Calculated properties

AgMgP2O7 (C2)
functional: r2SCAN and HSE06
remark: signs depend on the cell's orientation
piezoelectric constant d34: 7.9 pC/N
piezoelectric constant d36: 1.5 pC/N

Al₂MgTe₃Se (P1)
functional: r2SCAN+rVV10 and r2SCAN
remark: signs depend on the cell's orientation
piezoelectric constant d21: -1.0 pC/N
piezoelectric constant d22: 1.1 pC/N
piezoelectric constant d23: 0.2 pC/N
piezoelectric constant d24: -0.9 pC/N
piezoelectric constant d25: -4.3 pC/N
piezoelectric constant d26: 0.1 pC/N

Al₄Gd₄O₁₁ (Pm)
functional: r2SCAN and PBEsol
remark: signs depend on the cell's orientation
piezoelectric constant d11: 0.3 pC/N
piezoelectric constant d12: 0.4 pC/N
piezoelectric constant d13: 0.7 pC/N
piezoelectric constant d15: 3.7 pC/N
piezoelectric constant d24: 1.9 pC/N
piezoelectric constant d26: -2.5 pC/N

w-boron arsenide
functional: r²SCAN
remark: signs depend on the cell's orientation
piezoelectric constant d15: 1.0 pC/N
piezoelectric constant d31: 0.5 pC/N
piezoelectric constant d33: -1.0 pC/N